Sr3Ga2O5Cl2 (P212121); r2SCAN meta-GGA; me*: 0.41 m0
C12H14N4O3 (P-1); r2SCAN+rVV10; me*: 7.90 m0
NaSr2CmTi4O12 (P-42m); r2SCAN meta-GGA; me*: 0.84 m0
Na2YNpSe4 (P2/m); r2SCAN+rVV10; me*: 0.48 m0
Li2Cu2O(SO4)2 (P42); r2SCAN meta-GGA; me*: 8.90 m0
Fr2Hf(BO3)2 (R-3m); r2SCAN meta-GGA; me*: 0.48 m0
Rb4MgH6 (P4/mnc); r2SCAN meta-GGA; me*: 0.53 m0
ordered InBr0.8Cl0.2 (R-3m); r2SCAN+rVV10; me*: 0.29 m0
Ca9B2C4Cl8 (Cmcm); r2SCAN meta-GGA; me*: 0.89 m0
Cu2ZrTe3 (C2/m); HSE06+SOC; me*: 0.62 m0
Ag(NH3)Br (P21/m); r2SCAN+rVV10; me*: 0.40 m0
TlSnVF6 (P1); r2SCAN+U; me*: 29.00 m0
Tl4PuO5 (I4/m); r2SCAN meta-GGA; me*: 5.80 m0
CsCrSnSe4 (Pm); r2SCAN+rVV10; me*: 0.59 m0
C17H20Br2O (P21); r2SCAN+rVV10; me*: 42.00 m0
KCu2IBr2 (P21/m); r2SCAN+rVV10; me*: 0.37 m0